DFT results

SevenNet-0 (machine-learned potential) gives Ba2HfZrSO5 [Imma] an E_form of -3.05 eV/atom.
LDA predicts that C_{N} (site 2 of 6) in ordered Sc0.5Al0.5N [P3m1] (1 in every 18 substituted) has a calculated widest gap in the density of states around EF of 1.787 eV and a calculated electronic gap between occupied and empty levels of 0.000 eV.
PBEsol+D3(BJ) gives anti-Ruddlesden–Popper Bi2Ca4O an effective mass of electrons of 0.17 m_0.
r²SCAN gives neutral V_{N} (next to 1 Hf and 5 Ti) in ordered Hf0.4Ti0.6N [I4/mmm] (50-atom host supercell) a DOS near EF (about ±0.4 eV) of 0.376 states/eV per atom.
SCAN gives Si4Ge3C [P-43m] a cell volume per atom of 18.0 Å^3/atom.
LDA predicts that the (001) face of B1 sodium fluoride (9.0 Å thick film) has a surface energy per unit area of 0.40 J/m^2.
PBE predicts that neutral V_{Ge} (next to 4 Ge) in ordered Sn0.125Ge0.875 [P-43m] (32-site supercell, μ_Ge at the Ge-rich limit) has a formation energy of 2.17 eV.
PBEsol gives the (110) face of ordered K0.5Na0.5H [P4/mmm] (10.3 Å thick film) an electron affinity of 1.00 eV.
HSE06@PBE predicts that neutral Lu_{La} (site 1 of 2) in LuYLa2O6 [P3m1] (30-atom host supercell) has a calculated widest gap in the density of states around EF of 5.835 eV and a calculated electronic gap between occupied and empty levels of 5.835 eV.
r²SCAN+rVV10 gives Sb substituting for Te (site 2 of 2) in Te [C2] (under +1.5% of biaxial strain in the (11-20) plane, 1 in 24) (remark: doubtful: it includes the strain energy of another functional's geometry) a ΔE_sub of 0.15 eV.
PET-MAD-S 1.6 (machine-learned potential) gives MoWN2 [P-6m2] a cell volume per atom of 10.1 Å^3/atom.
PBEsol predicts that NiZnRb2Cl6 [P-3] has a calculated electronic gap between occupied and empty levels of 1.175 eV.
HSE06@PBE gives neutral H_{i} in wurtzite boron nitride (36-atom host supercell) a calculated widest gap in the density of states around EF of 3.145 eV, a calculated electronic gap between occupied and empty levels of 2.572 eV, a total spin moment per cell of 1 Bohr magnetons and a largest single-site spin moment (m_max) of 0.153 Bohr magnetons. As measured, undoped BN (hexagonal, P63/mmc) has a band gap of 5.97 eV (single crystal).
PBEsol gives SnRbCsI4Br2 [I-4m2] (remark: doubtful: the cell and its end members may not have kept one structure) a mixing energy relative to CsRbSnI6 and CsRbSnBr6 in the F-43m structure of 6.904 meV/atom.
r²SCAN+rVV10 predicts that an atomically thin sheet of HfVS4 [P2/m] (2-layer) has a magnetic moment of 0.17 μ_B/atom.
LDA gives hexagonal zinc selenide an E_form of -0.68 eV/atom. Measurements on ZnSe (stilleite, F-43m) find a formation enthalpy of -39.1 kcal/mol, or -0.848 eV/atom (298 K).
rev-vdW-DF2 gives 2H-WS2 [P63/mmc] a calculated bandgap energy of 0.97 eV. When WS2 (P63/mmc) is measured, the band gap is 1.35 eV (2H, bulk).
PET-OMAD-S+D3(BJ) (machine-learned potential) gives HfSn2S5Se [Cm] a lowest q = 0 optical phonon frequency ν_opt (minus sign if imaginary) of 40.32 cm⁻¹.
r²SCAN gives the (110) face of B1 lead sulfide (14.6 Å thick film) an ionization potential of 4.25 eV. Measurements on PbS (Fm-3m) find an ionisation energy of 5 eV (photoemission threshold).
r²SCANh gives TiZrHf2N4Br4 [Fmm2] a calculated bandgap energy of 2.44 eV.
PBEsol predicts that the (11-20) face of PdTeSe [P3m1] (7.8 Å thick film) has a DOS near EF (about ±0.2 eV) of 0.548 states/eV per atom.
PBE+D3(BJ) predicts that Pb_{In} in AlGa2InO6 [R3] (1 in every 4 substituted) has a total spin moment per cell of 0.926 Bohr magnetons and a largest single-site spin moment (m_max) of 0.430 Bohr magnetons.
LDA predicts that the (100) face of VHfO4 [Cmmm] (9.8 Å thick film) has a DOS near EF (about ±0.2 eV) of 0.330 states/eV per atom, a DOS spin polarization near EF of 99.98 % and a largest single-site spin moment (m_max) of 1.160 Bohr magnetons.
r²SCAN+rVV10 gives ZnMg2O3 [Immm] a cell volume per atom of 9.4 Å^3/atom.
r²SCAN gives In3P2As [P3m1] an a-axis lattice constant of 4.223 Å and a c of 10.35 Å.
PBEsol gives the (010) face of PdPtSi2 [P21/m] (7.1 Å thick film) (remark: doubtful: it includes the strain energy of another functional's geometry) a surface energy per unit area of 1.62 J/m^2.
PET-OMat-S (machine-learned potential) predicts that a neutral Ga vacancy in Ga2S2Te [I41md] (30-atom cell, from the pure elements) has a formation energy of 2.53 eV.
MACE-MPA-0 (machine-learned potential) gives a neutral Ge-on-Mg antisite (site 2 of 2) in Mg2GeSiO6 [R3] (40-atom cell, from the pure elements) a formation energy of 5.35 eV.
PBE gives Fe substituting for Co in B20 CoGe [P213] (1 in 16) (remark: doubtful: the moment doesn't fit the electron count, so bands are partly filled on this k-mesh) a calculated electronic gap between occupied and empty levels of 0.000 eV.
PET-OMat-S (machine-learned potential) predicts that ordered Ta0.5Nb0.5P [Cm] has a lowest q = 0 optical phonon frequency ν_opt (minus sign if imaginary) of 126.9 cm⁻¹.
PBE predicts that ordered Li2Se0.75S0.25 [Pm-3m] has a directionally averaged hole effective mass (harmonic mean) of 0.615 m_0, a modulus of rigidity (Hill average) of 27.89 GPa, a VRH Young's modulus of 66.27 GPa, a highest Γ-point phonon frequency of the simulation cell of 470.8 cm⁻¹, a mixing energy relative to Li2S and Li2Se in the Fm-3m structure of 4.845 meV/atom and a Poisson's ratio (Hill) of 0.188.
PBEsol gives a neutral Al vacancy (site 2 of 2) in YScIn2Al2N6 [P3m1] (36-atom cell, from the pure elements) a formation energy of 7.47 eV.